Simulation summary

HfZrTi<sub>2</sub>Nb<sub>2</sub>N<sub>6</sub> [Amm2, orthorhombic] by HSE12s (remark: doubtful: the cell and its end members may not have kept one structure) => energy of mixing from ZrTiNbN3 and HfTiNbN3 in the I4mm structure 0.214 meV/atom